{"compound": "BaH₂Cl₄", "space_group": "Fddd", "method": "r²SCAN+rVV10", "calculated band gap E_g [eV]": 6.06}
{"compound": "Fe₄(C₂O₄)(PO₄)₂·2H₂O", "space_group": "P2₁/c", "method": "HSE06", "calculated band gap E_g [eV]": 2.90}
{"compound": "SrAl₄Sb₂O₁₂", "space_group": "I4/m", "method": "r²SCAN", "avg. Bader vol. (Sr) [Å³]": 19.2, "avg. Bader vol. (Al) [Å³]": 3.2, "avg. Bader vol. (Sb) [Å³]": 8.7, "avg. Bader vol. (O) [Å³]": 13.3}
{"compound": "In₂VO₅", "space_group": "Cmcm", "method": "r²SCAN+U", "density-of-states mass of conduction electrons [m_e]": 5.6, "conduction band effective density of states N_c at 300 K [cm⁻³]": 3.4e+20, "energy offset of the next same-spin conduction band [eV]": 0.00, "hole effective mass [m_e]": 13, "hole DOS effective mass [m_e]": 16, "VB effective density of states at 300 K [cm⁻³]": 1.5e+21}